First-principles data

## low-density a-InGaZnO4 (ρ = 5.53 g/cm³), O atom (bonded to 2 In, 1 Ga and 1 Zn; 3.11 Å from the defect) at interstitial H (charge -1; as H on metal; nearest metals In at 1.7 Å, Ga at 2.9 Å, In at 2.9 Å, Ga at 3.4 Å and Ga at 3.5 Å)
r2SCAN results
remark: such values missed their lab check; a learned potential made the glass; usually not the lowest form at this charge; includes a lasting rearrangement of the glass
oxygen-17 quadrupolar coupling C_Q: -3.67 MHz
EFG asymmetry parameter η: 0.08